The (110) surface of InVO4 (Cmcm) (ending in half a plane of In over O) was studied in r2SCAN, where its filled surface states above valence top equals 0.41 eV and its tensile surface stress averaged over directions equals -1.5 N/m.
Within r2SCAN+U, tetragonal CrNbF6(001) surface (I4/mmm, No. 139) (outermost layer F, subsurface CrNbF4) is found to have a moment within spheres of topmost atoms (Cr) of 3.07 μB and a moment within spheres of topmost atoms (Nb) of 0.43 μB.
Diffusion of the F_O-V_O complex in monoclinic HfO2 (charge state +1) was studied in HSE06, where its migration barrier (within the (1 0 0) plane) equals 3.15 eV and its top of the highest hop in which the guest moves equals 2.47 eV.
Interstitial Ag in chalcopyrite AgGaSe2 (I-42d) was studied in HSE06, where its transition level above valence band (+1/0) equals 1.42 eV and its transition level below conduction band (+1/0) equals 0.01 eV.
Sr substituting for Si (Sr_Si) in α-Si3N4 (6c lattice site at (0.08, 0.51, 0) in reduced coordinates) was studied in r2SCAN with HSE06 band edges, where its transition level above valence band (-1/-2) equals 3.18 eV and its transition level below conduction band (-1/-2) equals 2.96 eV.
Within r2SCAN, triclinic Sr4Hf3SnO12(100) surface (P-1, No. 2) (outermost layer 2 O, subsurface O and Sr2HfSn and, on the other side, outermost layer 2 O, subsurface O and Sr2Hf2) is found to have a mean surface energy of 1.45 J/m², a filled surface states above valence top of 0.44 eV, an empty surface states below conduction bottom of 1.38 eV and a mean tensile surface stress averaged over directions of 1.3 N/m.
tetragonal Ba2CuF6(104) surface (I4/mmm, No. 139) (outermost layer 1.5 F (out of CuF6), subsurface Ba, CuF4.5 (out of CuF6) and Ba, from the bulk band edges) was studied in r2SCAN, where its ionization energy equals 5.4 eV.
A neutral C monovacancy (V_C) in tetragonal CeB2C2 (P4/mbm, No. 127) (C-rich limit) was studied in r2SCAN, where its defect formation energy equals 2.9 eV.
Within HSE06, rhombohedral Cu4SnP10(01-12) surface (R3m, No. 160) (outermost layer half a plane of CuP2, subsurface Cu2P2, from the bulk band edges) is found to have an ionization energy of 5.8 eV.
Li substituting for Mg (Li_Mg) in trigonal Bi2Mg4O9 (P-3c1, No. 165) (Wyckoff position 4d (1/3, 2/3, 0.31)) was studied in r2SCAN with HSE06 band edges, where its transition level above valence band (0/-1) equals 1.09 eV and its transition level below conduction band (0/-1) equals 1.76 eV.
Within r2SCAN with HSE06 band edges, S vacancy in MgHgZn2S4 (I-42m) (in the growth that favours it most) is found to have a formation energy with Fermi level in mid gap of 1.92 eV.
Within r2SCAN, C40 TaSi2(10-10) surface (outermost layer 2 Si, subsurface Si) is found to have a work function of 4.5 eV. When TaSi2 (P6222) is measured, the work function is 4.71 eV (298 K).
C substituting for O complexed with F substituting for O (C_O–F_O) in β-Ga2O3 (C2/m, No. 12) was studied in r2SCAN, where its transition level above valence band (+1/-1) equals 2.24 eV.
Within r2SCAN+rVV10 with HSE06 band edges, a native Bi interstitial (Bi_i) in rhombohedral TlBiTe2 (R-3m, No. 166) (at the allowed chemical potentials that minimize its formation energy) (remark: further charges may be stable) is found to have a formation energy with Fermi level at valence band top (charge +3) of 0.99 eV, a formation energy with Fermi level at valence band top (charge +2) of 1.30 eV, a formation energy with Fermi level at valence band top (charge +1) of 1.66 eV and a formation energy with Fermi level at valence band top (charge -1) of 2.61 eV.
Within r2SCAN, a neutral Sr monovacancy (V_Sr) in tetragonal SrCu2O4 (I4_1/a, No. 88) (Sr-rich limit) is found to have a unrelaxed formation energy of 10.67 eV and a change of net moment of 2 μB.
Within r2SCAN with HSE06 band edges, La substituting for Ca (La_Ca) in monoclinic Ca2Ta2O7 (C2/m, No. 12) is found to have a transition level above valence band (+1/0) of 5.05 eV and a transition level below conduction band (+1/0) of 1.20 eV.
Within r2SCAN, the (103) surface of NbP (I41md) (ending in Nb over NbP) is found to have a work function of 3.8 eV.
Within r2SCAN+rVV10, tetragonal Ca2Mn2Si2C (I4/mmm, No. 139) is found to have a nearest neighbours (Mn–C) of 2.02 Å, a nearest neighbours (Ca–C) of 2.52 Å and a nearest neighbours (Mn–Si) of 2.60 Å.
Within r2SCAN, a random alloy of Ga0.875Mo0.125N (P63mc) is found to have a volume of 12 Å³/atom.
monoclinic RbMnF4·H2O(101) surface (C2/c, No. 15) (outermost layer H (out of FH), subsurface Rb, F (out of FH) and O) was studied in r2SCAN+U, where its filled surface states above valence top equals 0.12 eV and its tensile surface stress averaged over directions equals -0.2 N/m.
N substituting for Se (N_Se) in orthorhombic Sb4Se3S3 (Pmc2_1, No. 26) (Wyck. 2a, frac. coords. 0 0.05 0.69) was studied in r2SCAN+rVV10 with HSE06 band edges (remark: further charges may be stable), where its transition level above valence band (+3/-1) equals 0.23 eV and its transition level below conduction band (+3/-1) equals 1.26 eV.
monoclinic Hg2(AsO4)F (C2/c, No. 15) was studied in r2SCAN, where its energy of formation equals -1.1 eV/atom.
Within r2SCAN, monoclinic YCuZn(001) surface (C2/m, No. 12) (outermost layer YCu, subsurface Zn) is found to have a work function of 3.1 eV.
Within HSE06, B substituting for Si complexed with Na in an interstitial position (B_Si–Na_i) in α-quartz SiO2 (P3_221, No. 154) (remark: the host may rearrange around B_Si–Na_i(-2); some electrons of B_Si–Na_i(-2) may be the host's own; the host may rearrange around Na_i(-1)) is found to have a binding energy (positive if they attract) (B_Si(-1) + Na_i(-1) → B_Si–Na_i(-2)) of 0.01 eV.
monoclinic Fe2(OH)3Cl(110) surface (C2/m, No. 12) (outermost layer half a plane of Fe, subsurface H) was studied in r2SCAN+U, where its filled surface states above valence top equals 0.49 eV, its empty surface states below conduction bottom equals 0.94 eV and its tensile surface stress averaged over directions equals 0.0 N/m.
Y substituting for Cd (Y_Cd) in orthorhombic Cd2BeO3 (Cmc2_1, No. 36) was studied in HSE06 (remark: further charges may be stable), where its transition level above valence band (+1/0) equals 2.12 eV and its transition level below conduction band (+1/0) equals 0.03 eV.
Within r2SCAN with HSE06 band edges, a Se monovacancy (V_Se) in monoclinic Tb3ONSe2 (C2/m, No. 12) (4i site at (0.37, 0, 0.53)) (remark: further charges may be stable; 4f levels left out) is found to have a transition level above valence band (+2/+1) of 1.58 eV, a transition level below conduction band (+2/+1) of 1.35 eV, a transition level above valence band (+1/0) of 2.33 eV and a transition level below conduction band (+1/0) of 0.61 eV.
α-CaAlF5(11-2) surface (outermost layer F, subsurface F and F, from the bulk band edges) was studied in r2SCAN, where its ionization energy equals 9.4 eV.
orthorhombic Cs2PdBi2(010) surface (Cmcm, No. 63) (outermost layer Cs, subsurface Cs and 2 Bi) was studied in r2SCAN+rVV10, where its filled surface states above valence top equals 0.12 eV and its tensile surface stress averaged over directions equals 0.3 N/m.
Within r2SCAN, a small electron polaron in orthorhombic NaCuZrS3 (Cmcm, No. 63) (remark: no self-trapped carrier was found) is found to have a trapping energy of 0.00 eV.
Cu on the In site (Cu_In) in monoclinic CuInW2O8 (C2/c, No. 15) was studied in HSE06 (remark: further charges may be stable), where its transition level above valence band (-1/-2) equals 0.90 eV and its transition level below conduction band (-1/-2) equals 0.78 eV.
Within r2SCAN, MnFeGe (P-3m1) is found to have a site moments (Fe) of 1.99 μB.